Calculated properties

Crystal  Symmetry  System  Method  Remark  Result  experimental value
chalcopyrite MgSiN2  -  substitutional Sb on the Mg site (Sb_Mg), substituted fraction x = 1/10  MS2  -  net spin moment of the cell 0.926 μB; largest spin moment on one atom 0.223 μB  -
ordered SrHf0.5Ti0.5O3  P4mm  -  DFT-PBEsol  -  mean electronic relative permittivity 4.975  -
Ga2AlP2As  P3m1  (11-20) surface, film thickness 7.8 Å  RPBE  -  ionization energy 5.20 eV  -
Cs2AgAlCl6  Fm-3m  Ge substituting for Al, 1 in 4  B3LYP  -  calculated widest gap near the Fermi level 2.570 eV; calculated gap between filled and empty levels 0.800 eV; largest spin moment on one atom 0.174 μB  -
HfWN2  P-6m2  neutral missing N atom (v_N) (next to 2 Hf and 3 W), supercell size: 32 atoms  DFT-PBE  -  density of states within about 0.4 eV of the Fermi level 0.425 states/eV per atom  -
WPt  Pmma  (001) surface, film thickness 5.0 Å  DFT-PBE  -  mean distance to the nearest neighbour 2.731 Å; distance between the film's outermost nuclei 3.038 Å; shortest distance between two atoms 2.731 Å  -
ZrSnTe4  P-3m1  substitutional Sb on the Sn site (Sb_Sn), substituted fraction x = 1/4  rev-vdW-DF2  -  density of states within about 0.4 eV of the Fermi level 0.479 states/eV per atom  -
ordered ZnIn0.5Al1.5O4  Cm  -  DFT-PBE  -  volume 10.8 Å³ per atom  -
CrB2  -  (11-20)-oriented film, roughly 7 angstroms thick  DFT (LDA)  -  density of states within about 0.2 eV of the Fermi level 0.688 states/eV per atom; spin polarisation near the Fermi level -3.99 %; largest spin moment on one atom 0.337 μB  -
InGaO3  R-3  (0001) surface, film thickness 19.1 Å  DFT-PBEsol  -  electron affinity 4.76 eV  -
rutile SnO2  P42/mnm  (100) surface, film thickness 9.5 Å  DFT (LDA)  doubtful: it includes the strain energy of another functional's geometry  surface energy 1.61 J/m²  -
Ta2NbGe3Si3  C2  (001) surface, film thickness 6.7 Å  DFT-PBE  -  work function 4.28 eV  -
Ge3Si3N8  R-3m  neutral N vacancy (next to 3 Ge and 1 Si), 28-atom cell, from the pure elements  PET-MAD-S 1.6 (machine-learned potential)  -  formation energy 3.47 eV  -
HfZr2Se6  R-3  ultrathin sheet, 1 layer thick  DFT-PBE  -  electron affinity 5.13 eV  -
Sc5InN6  C2/m  -  DFT-PBE  -  electron effective mass 0.42 electron masses  -
Nb  -  (001) surface, film thickness 9.9 Å  DFT-PBE  -  mean distance to the nearest neighbour 2.787 Å; distance between the film's outermost nuclei 7.917 Å; shortest distance between two atoms 2.758 Å  -
Ga3AlAs4  P3m1  (11-20) surface, 10.0 Å film  HSE06@PBE  -  calculated smallest direct gap 2.062 eV  Ga0.75Al0.25As (alloy, F-43m): band gap 1.81 eV (film, 300 K, direct, reflectivity)
AlGa5P6  Cm  (010) surface, film thickness 5.8 Å  HSE06@PBE  -  calculated band gap 1.15 eV  -
In3GaTe4  Pm  sheet, 1 layer  HSE06@PBE  -  calculated band gap 2.01 eV  -
low quartz (SiO2)  -  (0001) surface, film thickness 9.1 Å  HSE06@PBE  -  electron affinity 4.12 eV  SiO2 (amorphous): electron affinity 0.9 eV (298 K)
TiNbMo2  Imm2  -  PET-OMAD-S (machine-learned potential)  -  bulk modulus 183 GPa  -
ordered In0.8Ga0.2As0.4Sb0.6  Cm  substitutional Al on the In site (Al_In) (site 3 of 4), substituted fraction x = 1/12  DFT (r2SCAN)  -  substitution energy -0.17 eV  -
theta-Al2O3  -  (100) surface, film thickness 11.5 Å  MACE-MPA-0 (machine-learned potential)  -  surface energy 0.63 J/m²  Al2O3 (phase not stated): mean surface energy 0.905 J/m² (face)
Sn3S2Se4  R3  ultrathin sheet, 2 ML  PBE+D3(BJ)  -  mean distance to the nearest neighbour 2.653 Å; height between the outermost atoms 9.195 Å; mean spacing of the layers 5.967 Å  -